hexagonal LaCuSn intermetallic (P6<sub>3</sub>/mmc), r2SCAN-relaxed structure by r²SCAN + SOC => average Fermi velocity 5.12 ×10⁵ m/s
OH-terminated amorphous HfO<sub>2</sub> (6.7 OH nm⁻²), trichloro(cyclopentadienyl)hafnium adsorbed, 10 Pa gas pressure, 1.19 nm² cell by transition-state theory on r²SCAN+rVV10 (remark: not checked against measurements; one patch of a glass that a learned potential made) => log10 of the equilibrium fractional coverage by the intact molecule at 250 °C, ignoring reactions 0.0
single Cu adatom on Ta(110) with Ti in a quarter of its top layer by RPBE (remark: not checked against measurements; the added element's arrangement is assumed) => E<sub>a</sub> for hopping along the fast-diffusion direction 0.323 eV
rearranged form of amorphous SiO2 with F, one impact of a neutral 25 eV Ar atom, incident along the normal, on a line that passes 0.56 Å from F 1.4 Å below the top and 0.92 Å from Si 2.3 Å below the top, slab at 0 K by r²SCAN molecular dynamics (remark: not checked against measurements; one trajectory, not a mean; a learned potential made the glass) => polar exit angle θ<sub>f</sub> of scattered Ar, measured from the normal 52 deg, angle through which the reflected Ar projectile is deflected from its original direction 128 deg
alpha-Ge, Ti substitutional (TiGe), defect charge q = 0, n<sub>def</sub> = 1 × 10^20 cm^-3, T = 300 K, RTA solution by PBEsol (partly with r²SCAN force constants) + T-matrix and Boltzmann transport (remark: the same calculation in r2SCAN missed its lab check; from a small supercell, whose images affect the defect strongly; the host's gap nearly or wholly closes in this functional) => upper cutoff frequency for 50% of the cumulative phonon thermal conductivity 0.92 THz, phonon MFP at 50% thermal conductivity accumulation 550 nm
gas-phase reaction Ti(OMe)4(CO) → Ti(OMe)4 + CO by PBE0-D3(BJ) (remark: a ligand is only loosely held) => R(Ti-C_LG) in the reactant, LG = leaving group 3.525 angstrom, Σ(Wiberg-Mayer bond orders) to the leaving ligand 0.02, q<sub>Bader</sub>(LG), reactant (LG = leaving group) 0.00 e, electronic bond dissociation energy without fragment relaxation 12 kJ mol⁻¹
CH3NC(CH3)NCH2 adsorbed on Ni(111) by detailed balance with unit sticking on r²SCAN+rVV10//rev-vdW-DF2 (remark: the same calculation in rev-vdW-DF2 missed its lab check on binding energies) => log10 of the desorption rate constant in s⁻¹ at 200 °C -12.5, log10 of the desorption rate constant in s⁻¹ at 300 °C -7.1, log10 of the desorption rate constant in s⁻¹ at 400 °C -3.3
tetragonal tungsten silicide WSi<sub>2</sub> (I4/mmm), lithium impurity atoms dissolved, element-rich limits at μ<sub>i</sub> = μ<sub>i</sub>(pure element) or where a vacancy formation energy reaches zero, other compounds neglected by r2SCAN (remark: not checked against measurements; may not be converged with the cell's size; this route is in doubt) => activation energy for interstitial diffusion at equilibrium under W-rich conditions, referenced to the most stable site 5.70 eV, activation energy for interstitial diffusion at equilibrium under Si-rich conditions, referenced to the most stable site 5.23 eV